Simulation summary

crystal & space group & theory & ΔH$_f$ [eV per atom] \\
\hline
La1 Mo1 N2 O1 & P2$_1$/c & r²SCAN & -1.78 \\